CuHg2GaSe4 (space group Cm) | r²SCAN | Ga-site bond length averaged over the 4 nearest neighbours 2.489 Å
potassium thiogallate (KGaS2) (space group C2) | r²SCAN | Ga-site bond length averaged over the 4 nearest neighbours 2.286 Å
K2InGaSb2 (space group Cm) | HSE | Ga-site bond length averaged over the 4 nearest neighbours 2.788 Å